DFT results

According to HSE06, Ga on Al's site next to interstitial N in wurtzite AlN (P63mc) (charge +2, spin 1/2, about C1 symmetry) has a net spin on all the Al atoms of 0.08 electrons, a net spin on all the Ga atoms of 0.00 electrons and a net spin on all the N atoms of 0.93 electrons.